Simulation summary

Within scalar-relativistic PBE0, a pair of neutral Rb and Sb atoms in vacuum (lowest electronic state found, relative to the separated-atom limit) (remark: not checked against measurements) is found to have a pair interaction energy at an interatomic distance of 2.2 Å of 2.961 eV, a pair interaction energy at an interatomic distance of 2.4 Å of 1.438 eV, a pair interaction energy at an interatomic distance of 2.6 Å of 0.207 eV, a pair interaction energy at an interatomic distance of 2.8 Å of -0.441 eV and a pair interaction energy at an interatomic distance of 3 Å of -0.896 eV.
Within r2SCAN-D4/SMD//B3LYP-D4, the aqueous cleavage of the Si-O bond of SiF3-OAs(OH)2 (a cluster model of arsenic-doped oxide) by water (associative mechanism, in pure water, 3 extra water molecules treated explicitly) (remark: this method missed its lab check; in ωB97M-V/SMD it lies below a neighboring minimum, so is no barrier from that side) is found to have a free energy of the hydrogen-transfer transition state TS2 with respect to the isolated reactants at 25 °C of 0.6 kJ/mol and a G(TS3, H transfer) − G(isolated reactants) at 25 °C of 7.3 kJ/mol.
Within scalar-relativistic r2SCAN, an isolated pair of neutral Si and Y atoms (lowest electronic state found, spin-unrestricted) is found to have a ⟨S²⟩ at 0.2 Å of 0.76, a ⟨S²⟩ at 0.25 Å of 0.75, a ⟨S²⟩ at 0.3 Å of 0.75, a ⟨S²⟩ at 0.35 Å of 0.75, a ⟨S²⟩ at 0.4 Å of 0.75 and a ⟨S²⟩ at 0.45 Å of 0.75.
Within r2SCAN+rVV10, AlH3(NEtMe2) adsorbed on α-cristobalite SiO2(101) with 4.9 single silanols per nm² (non-dissociative adsorption, θ = 0.61 nm⁻²) is found to have a surface deformation energy of 0.26 eV, a molecular deformation energy on adsorption of 0.17 eV, an interaction energy (E_int) of the distorted fragments, adsorbate and surface of -1.27 eV and a change in nonlocal dispersion energy on adsorption of -0.31 eV.
A Zn atom (bonded to 4 O; 3.55 Å from the defect) at an O vacancy holding one H (charge +1; as H on metal; the missing O was bonded to 3 In and 1 Zn; nearest metals In at 1.8 Å, In at 2.5 Å, In at 2.8 Å, In at 2.9 Å and Zn at 3.0 Å) in amorphous InGaZnO4 of low density (5.53 g/cm³) was studied in r2SCAN (remark: such values missed their lab check; a learned potential made the glass), where its ⁶⁷Zn NQCC (C_Q) equals -21.5 MHz and its quadrupolar asymmetry parameter η_Q equals 0.79.
Tris(acetylacetonato)ruthenium adsorbed on a full inhibitor layer of acetic acid (bound by AcOH + NH2* → C2H3O2* + NH3; 4.3 per nm²), less one molecule per cell, on a-Si3N4 with 4.3 NH2/nm² and 4.3 NH/nm² (1.16 nm² supercell, gas pressure 10 Pa) was studied in transition-state theory on rev-vdW-DF2//r2SCAN+rVV10 (remark: not checked against measurements; one patch of a glass that a learned potential made; the slab has a lower form; with estimated vibrations), where its log10 of the fractional coverage of physisorbed or chemisorbed intact molecules in equilibrium with the gas at 250 °C, not counting reactions equals -6.1.
the elementary step CH2C* + * → CHC* + H* on Ru(10-11) was studied in rev-vdW-DF2 (remark: not checked against measurements), where its ΔE_rxn (species adsorbed separately) equals -0.31 eV.
Within LC-ωPBE-D3(BJ)/SMD//B3LYP-D4, the aqueous oxidation of the Si-H bond of Si(SiH3)(NH2)(OH)-H (a cluster model of silicon with nitrogen) by HO2⁻ (3 extra explicit H2O, [etchant] = 1 M, multistep oxidation pathway) (remark: this method missed its lab check; probably overstates the barrier, as another protonated group would leave first) is found to have a Gibbs free energy barrier at 25 °C (largest rise from the reactants or any preceding minimum, including off-path minima) of 77.2 kJ/mol and a log10(k_Eyring/s⁻¹) per bond at 25 °C with 1 mol/L etchant of -0.7.
Within B3LYP-D4/C-PCM, the third transition state in the aqueous cleavage of the Si-N bond of Si(OH)3-NH2 (a cluster model of silicon nitride) by acid hydrolysis with H3O⁺ (4 further explicit waters, etchant at 1 mol/L, associative path; at this point: Si-N breaks) is found to have a silicon–nitrogen separation along the bond to the leaving group of 2.579 Å and a magnitude of the unstable-mode frequency of 116 1/cm.
interstitial N at the (211) TB in C11b-type MoSi2 (1 solute atom per 0.85 nm²) was studied in RPBE (remark: not checked against measurements), where its E_seg,min (bulk interstitial reference in MoSi2, negative = bound) equals -1.91 eV.
TlSr2CaCu2O7 (space group P4/mmm) (r2SCAN structure) was studied in PBEsol, where its average carrier speed at the Fermi level equals 4.45 ×10⁵ m/s.
Within transition-state theory on optB88-vdW//r2SCAN+rVV10, the reaction butanal → butanal* (bound by its C and its O) on amorphous WO3 with 4.1 OH per nm² (a model of tungsten's native oxide) (1.46 nm² cell, gas at 10 Pa) (remark: r2SCAN+rVV10 missed its lab check on sticking probabilities; a higher saddle may lie on the way; an unconfirmed saddle; from a constrained structure, not a true saddle; one patch of a glass that a learned potential made; with estimated vibrations) is found to have a log10[k(250 °C)/s⁻¹] for the adsorbed precursor state reacting of 1.5.
Within CCSD(T)//ωB97X-D3(BJ), cleavage of the Si2H5–SiH3 bond in gas-phase Si3H8 (remark: not checked against measurements) is found to have a BDE at 0 K of 3.19 eV.
Co_2 adsorbed on Si0.5Ge0.5(100)-(2×1) with two H atoms per surface dimer, one at each end (putative ground state, reactive adsorption included) was studied in rev-vdW-DF2 (remark: the same calculation in r2SCAN+rVV10 missed its lab check; an atom lies within the surface; includes the cost of raising sunken adatoms to the surface; it reacts with the surface, and a lower structure may well be missing), where its island binding energy per atom with respect to well-separated adatoms (> 0 if bound) equals 0.39 eV.
Within HSE06 on r2SCAN geometries, an O atom (bonded to 2 In and 1 Zn at 1.92 to 2.15 Å) in amorphous In-Zn oxide (In:Zn = 1:3) (defect-free, quenched sample 1) (remark: such values missed their lab check; a learned potential made the glass) is found to have a nuclear quadrupole coupling constant C_Q of ¹⁷O of 3.68 MHz.
two-step (AB) thermal ALD of Mo on single-crystal Mo(110), A = MoO2F2, B = SiH(CH3)3 (doses: 10 Pa for 2 s then 100 Pa for 10 s, with 5 s purges) was studied in a mean-field microkinetic model on r2SCAN+rVV10//rev-vdW-DF2 (worse than guessing on published processes) (remark: this model missed its lab check; some by-products' volatility is assumed; saturation is unsure, as dense layers rebuild the surface; no growth of Mo, with solid C favoured; that may be false, as this functional puts deposition too far uphill), where its net Mo GPC at 200 °C equals 0.00 atoms/nm² and its net Mo GPC at 300 °C equals 0.00 atoms/nm².
Within LAK ΔSCF on r2SCAN geometries, a Ga atom (neighbours O at 1.79, 1.80, 1.85 and 1.89 Å; nearest metal Ga at 2.90 Å; 2.4 Å from the defect) at interstitial H (charge +1; as a hydroxyl; nearest metals Ga at 2.4 Å, In at 2.6 Å, In at 2.7 Å, In at 2.9 Å and In at 3.0 Å) in amorphous In-Ga-Zn oxide (In:Ga:Zn = 1:2:1) (remark: not checked against measurements; a learned potential made the glass; without the cell's charged background, about 0.2 eV higher per unit of positive charge) is found to have a Ga 2p chemical shift in binding energy, referenced to the average of all Ga sites in the defect-free film of 0.05 eV.
a single Sn atom on free-standing graphene with a one-ring six-atom hole was studied in r2SCAN+rVV10 (remark: not checked against measurements; the atom falls into the opening, which then holds it; leaving the opening costs more), where its activation energy for penetration of the sheet from the site where it lands equals 0.00 eV.
Within LAK with a full core hole on r2SCAN geometries, an O atom (neighbours Zn at 1.89 Å (which has 4 O), In at 2.06 Å (5 O), In at 2.14 Å (5 O), In at 2.52 Å (6 O); 3.4 Å from the defect) at an O vacancy (charge 0; the missing O was bonded to 2 In, 1 Ga and 1 Zn; nearest metals In at 1.5 Å, In at 1.7 Å, Ga at 2.3 Å, Zn at 2.9 Å and Ga at 3.4 Å) in amorphous In-Ga-Zn oxide (In:Ga:Zn = 3:1:2) (remark: such values missed their lab check; a learned potential made the glass; includes a lasting rearrangement of the glass) is found to have a shift in the O K-edge absorption threshold with respect to the same atom without the defect of -0.11 eV and an O K-edge XAS centroid shift vs. the same atom in the defect-free structure of 0.37 eV.
ZrO2 (polar orthorhombic, No. 29) doped with Lu and Ta on 3.12% and 3.12% of the cation sites respectively (mechanically free, single Zr30LuTaO64 SQS, monodomain, long axis as 1, polarization as 3, sign of P taken from the fluorite reference) was studied in PBEsol (remark: not checked against measurements), where its elastic tensor component C44 equals 81 GPa, its elastic tensor component C55 equals 84 GPa and its elastic tensor component C66 equals 120 GPa.
An O atom (neighbours In at 2.10 Å (which has 5 O), In at 2.11 Å (5 O), In at 2.17 Å (6 O); H at 2.09 Å; 2.09 Å from the defect) at interstitial H (charge 0; as H on metal; nearest metals Zn at 1.8 Å, Ga at 2.6 Å, Zn at 2.8 Å, In at 2.8 Å and In at 3.1 Å) in In-Ga-Zn oxide (amorphous, 4:2:3 metal atomic ratio) was studied in LAK on r2SCAN geometries (remark: a learned potential made the glass; the structure isn't a minimum in HSE06; this form is never the stable one in HSE06), where its s-projected atomic spin population (PAW sphere) equals 0.006 electrons and its atomic p spin population (PAW sphere) equals 0.094 electrons.
the Si adatom on Si-terminated W5Si3-type W5Si3(100) (lowest-energy termination, no surface reconstruction) was studied in RPBE (remark: not checked against measurements; may include the magnetism of the slab's underside; uses lower magnetic states in which it wasn't relaxed), where its E_f^eff at 300 °C (relative to stoichiometric bulk) equals 0.61 eV.
Within r2SCAN+rVV10, an unsupported MgO(110) film (NaCl structure, Fm-3m, 10 cation layers) (biaxially strained by +2%, no adsorbates) (remark: not checked against measurements) is found to have an effective coordination number in cation layer 1 from the surface, averaged over both faces of 3.8, an effective coordination number in cation layer 2 from the surface, averaged over both faces of 5.8, an effective coordination number in cation layer 3 from the surface, averaged over both faces of 6.0, an effective coordination number in cation layer 4 from the surface, averaged over both faces of 6.0 and an effective coordination number in cation layer 5 from the surface, averaged over both faces of 6.0.
the gas-phase reaction WCl5 + B(OH)(OSiH3)2 → W(OB(OSiH3)2)Cl4 + HCl (second reactant: a molecular model of boron's hydroxyl; surface modeled: silica) was studied in PW6B95-D3(BJ)//ωB97X-D3(BJ) (remark: not checked against measurements; strong spin-orbit coupling is left out), where its enthalpy of the doublet transition state relative to the separated reactants at 298 K equals 13.9 kJ/mol.